Computed values

## MgPb (No. 12), (001) slab, 5.4 Å thick film
PET-OMat-S (machine-learned potential) results
surface energy: 0.34 J/m^2